crystal	system	functional	remark	O-H stretching vibration wavenumber without anharmonic correction [cm-1]	O–H bond length [Å]	Bader charge of H [e]
H interstitial defect in amorphous In2O3	q = -1, O–H group with O–In = 2.08, 2.31 Å and H···O = 2.2 Å to the next O	DFT-r2SCAN	a learned potential made the glass; this method's wavenumbers just missed their lab check	3702	0.968	0.60
interstitial H in amorphous InGaZnO4 (cooled at 3 K/ps)	charge -1, as a hydroxyl whose O is bonded to Ga at 1.84 Å, Zn at 2.00 Å, with the next O 1.63 Å from H	DFT-r2SCAN	a learned potential made the glass; this method's wavenumbers just missed their lab check	2963	1.001	0.61
interstitial H in amorphous In-Ga-Zn-O with an In:Ga:Zn atomic ratio of 2:1:2	in charge state -1, bonded as H–O(Ga)2(Zn) with O–Ga 2.02, 2.02 Å and O–Zn 2.29 Å, next O 2.15 Å from H	DFT-r2SCAN	a learned potential made the glass; this method's wavenumbers just missed their lab check	3631	0.971	0.59
H_i defect in amorphous In-Ga oxide, cation ratio In:Ga = 1:5	-1 charge, hydroxyl H on an O linked to Ga at 1.98 Å and In at 2.29, 2.57 Å, next O at 1.84 Å from H	DFT-r2SCAN	a learned potential made the glass; this method's wavenumbers just missed their lab check	3494	0.976	0.61
interstitial H in amorphous In-Ga-Zn oxide (In:Ga:Zn = 2:2:1)	charge +1, as a hydroxyl whose O is bonded to Zn at 1.99 Å, In at 2.12 Å, In at 2.55 Å, with the next O 1.85 Å from H	DFT-r2SCAN	a learned potential made the glass; this method's wavenumbers just missed their lab check	3341	0.985	0.62
interstitial H in amorphous In-Ga-Zn-O with an In:Ga:Zn atomic ratio of 5:1:3	+1 charge, hydroxyl H on an O linked to Zn at 2.25 Å and In at 2.33, 2.48 Å, next O at 2.46 Å from H	DFT-r2SCAN	a learned potential made the glass; this method's wavenumbers just missed their lab check	3705	0.969	0.56
interstitial H in amorphous In-Zn oxide (In:Zn = 2:1)	charge -1, as a hydroxyl whose O is bonded to Zn at 2.05 Å, In at 2.21 Å, In at 2.26 Å, with the next O 2.19 Å from H	DFT-r2SCAN	a learned potential made the glass; this method's wavenumbers just missed their lab check	3552	0.975	0.57
interstitial H in amorphous Ga-Zn oxide (Ga:Zn = 2:1)	charge -1, as a hydroxyl whose O is bonded to Zn at 1.98 Å, Zn at 2.00 Å, with the next O 1.96 Å from H	DFT-r2SCAN	a learned potential made the glass; this method's wavenumbers just missed their lab check	3487	0.977	0.57
interstitial H in amorphous In-Ga-Zn-O with an In:Ga:Zn atomic ratio of 2:1:3	in charge state -1, bonded as H–O(Zn)2(In) with O–Zn 2.05, 2.06 Å and O–In 2.21 Å, next O 1.61 Å from H	DFT-r2SCAN	a learned potential made the glass; this method's wavenumbers just missed their lab check	3195	0.985	0.60
interstitial H in amorphous In-Ga-Sn-O with an In:Ga:Sn atomic ratio of 4:1:1	charge state +1, H forms a hydroxyl on an O with three In neighbours (2.16, 2.21, 2.60 Å), nearest other O 1.62 Å from H	DFT-r2SCAN	a learned potential made the glass; this method's wavenumbers just missed their lab check	2970	1.002	0.62
H_i defect in amorphous In-Zn oxide, cation ratio In:Zn = 1:5	charge state -1, H forms a hydroxyl on an O with three Zn neighbours (1.98, 2.01, 2.08 Å), nearest other O 1.71 Å from H	DFT-r2SCAN	a learned potential made the glass; this method's wavenumbers just missed their lab check	3077	0.996	0.61
interstitial H in amorphous In-Ga-Zn-O with an In:Ga:Zn atomic ratio of 1:3:6	charge state +1, H forms a hydroxyl on an O with three Zn neighbours (2.05, 2.06, 2.09 Å), nearest other O 1.66 Å from H	DFT-r2SCAN	a learned potential made the glass; this method's wavenumbers just missed their lab check	2940	1.005	0.62
interstitial H in amorphous In-Ga oxide (In:Ga = 1:1)	charge +1, as a hydroxyl whose O is bonded to In at 2.18 Å, In at 2.22 Å, In at 2.38 Å, with the next O 2.14 Å from H	DFT-r2SCAN	a learned potential made the glass; this method's wavenumbers just missed their lab check	3499	0.980	0.61
interstitial H in amorphous In-Zn oxide (In:Zn = 5:1)	charge +1, as a hydroxyl whose O is bonded to In at 2.26 Å, In at 2.30 Å, In at 2.33 Å, with the next O 1.57 Å from H	DFT-r2SCAN	a learned potential made the glass; this method's wavenumbers just missed their lab check	2889	1.007	0.63
interstitial H in amorphous In-Zn oxide (In:Zn = 1:1)	charge -1, as a hydroxyl whose O is bonded to In at 2.25 Å, In at 2.31 Å, In at 2.50 Å, with the next O 2.19 Å from H	DFT-r2SCAN	a learned potential made the glass; this method's wavenumbers just missed their lab check	3607	0.973	0.56
H_i defect in amorphous Ga-Zn oxide, cation ratio Ga:Zn = 1:5	-1 charge, hydroxyl H on an O linked to Ga at 1.93 Å and Zn at 2.12, 2.37 Å, next O at 1.99 Å from H	DFT-r2SCAN	a learned potential made the glass; this method's wavenumbers just missed their lab check	3438	0.979	0.59
H_i defect in amorphous In-Zn oxide, cation ratio In:Zn = 1:2	+1 charge, hydroxyl H on an O linked to Zn at 2.02 Å and In at 2.15, 2.26 Å, next O at 1.65 Å from H	DFT-r2SCAN	a learned potential made the glass; this method's wavenumbers just missed their lab check	2966	1.003	0.61
H interstitial defect in amorphous Ga2O3	charge state +1, H forms a hydroxyl on an O with three Ga neighbours (1.96, 2.15, 2.25 Å), nearest other O 1.99 Å from H	DFT-r2SCAN	a learned potential made the glass; this method's wavenumbers just missed their lab check	3502	0.979	0.62
interstitial H in amorphous In-Ga-Zn oxide (In:Ga:Zn = 3:2:1)	charge +1, as a hydroxyl whose O is bonded to Zn at 2.05 Å, In at 2.16 Å, In at 2.63 Å, with the next O 1.86 Å from H	DFT-r2SCAN	a learned potential made the glass; this method's wavenumbers just missed their lab check	3516	0.975	0.58
H_i defect in amorphous In-Ga oxide, cation ratio In:Ga = 1:2	in charge state -1, bonded as H–O(Ga)2(In) with O–Ga 2.08, 2.09 Å and O–In 2.26 Å, next O 2.43 Å from H	DFT-r2SCAN	a learned potential made the glass; this method's wavenumbers just missed their lab check	3706	0.969	0.57
interstitial H in amorphous In-Ga-Zn-O with an In:Ga:Zn atomic ratio of 2:1:1	-1 charge, hydroxyl H on an O linked to Zn at 1.97 Å and In at 2.23, 2.30 Å, next O at 1.78 Å from H	DFT-r2SCAN	a learned potential made the glass; this method's wavenumbers just missed their lab check	3281	0.987	0.62
H_i defect in amorphous Ga-Zn oxide, cation ratio Ga:Zn = 1:1	q = +1, hydroxyl, r(O–Ga) = 1.83 Å, r(O–Zn) = 2.00 Å, r(H···O) = 1.46 Å for the next-nearest O	DFT-r2SCAN	a learned potential made the glass; this method's wavenumbers just missed their lab check	2374	1.035	0.62
interstitial H in amorphous In-Ga-Zn-O with an In:Ga:Zn atomic ratio of 1:4:1	q = +1, hydroxyl, r(O–Ga) = 1.93 Å, r(O–In) = 2.21 Å, r(H···O) = 2.26 Å for the next-nearest O	DFT-r2SCAN	a learned potential made the glass; this method's wavenumbers just missed their lab check	3597	0.974	0.60
interstitial H in amorphous In-Ga-Zn-O with an In:Ga:Zn atomic ratio of 4:2:3	charge state +1, H forms a hydroxyl on an O with three In neighbours (2.15, 2.34, 2.52 Å), nearest other O 2.08 Å from H	DFT-r2SCAN	a learned potential made the glass; this method's wavenumbers just missed their lab check	3520	0.978	0.60
interstitial H in amorphous In-Ga-Zn oxide (In:Ga:Zn = 3:1:1)	charge +1, as a hydroxyl whose O is bonded to Zn at 1.98 Å, In at 2.12 Å, In at 2.58 Å, with the next O 1.74 Å from H	DFT-r2SCAN	a learned potential made the glass; this method's wavenumbers just missed their lab check	3168	0.992	0.61
interstitial H in amorphous In-Ga-Zn oxide (In:Ga:Zn = 1:2:1)	charge -1, as a hydroxyl whose O is bonded to Zn at 1.99 Å, Zn at 2.02 Å, Zn at 2.14 Å, with the next O 2.55 Å from H	DFT-r2SCAN	a learned potential made the glass; this method's wavenumbers just missed their lab check	3744	0.966	0.58
interstitial H in amorphous In-Ga-Zn-O with an In:Ga:Zn atomic ratio of 2:3:1	charge state +1, H forms a hydroxyl on an O with three In neighbours (2.14, 2.37, 2.43 Å), nearest other O 2.04 Å from H	DFT-r2SCAN	a learned potential made the glass; this method's wavenumbers just missed their lab check	3377	0.986	0.61
interstitial H in amorphous In-Ga-Zn oxide (In:Ga:Zn = 1:1:2)	charge -1, as a hydroxyl whose O is bonded to Zn at 2.03 Å, Zn at 2.17 Å, In at 2.22 Å, with the next O 2.15 Å from H	DFT-r2SCAN	a learned potential made the glass; this method's wavenumbers just missed their lab check	3660	0.971	0.57
interstitial H in amorphous In-Ga-Zn-O with an In:Ga:Zn atomic ratio of 1:3:2	q = -1, hydroxyl, r(O–Zn) = 2.01 Å, r(O–Ga) = 2.03 Å, r(H···O) = 1.89 Å for the next-nearest O	DFT-r2SCAN	a learned potential made the glass; this method's wavenumbers just missed their lab check	3367	0.984	0.61
H_i defect in amorphous In-Ga oxide, cation ratio In:Ga = 3:1	charge state +1, H forms a hydroxyl on an O with three In neighbours (2.13, 2.27, 2.30 Å), nearest other O 1.68 Å from H	DFT-r2SCAN	a learned potential made the glass; this method's wavenumbers just missed their lab check	2996	1.003	0.63
interstitial H in amorphous In-Zn oxide (In:Zn = 1:3)	charge +1, as a hydroxyl whose O is bonded to Zn at 1.97 Å, Zn at 2.07 Å, In at 2.27 Å, with the next O 2.7 Å from H	DFT-r2SCAN	a learned potential made the glass; this method's wavenumbers just missed their lab check	3708	0.969	0.57
interstitial H in amorphous In-Ga-Zn-O with an In:Ga:Zn atomic ratio of 4:1:1	q = +1, O–H group with O–In = 2.15, 2.25 Å and H···O = 2.16 Å to the next O	DFT-r2SCAN	a learned potential made the glass; this method's wavenumbers just missed their lab check	3562	0.975	0.58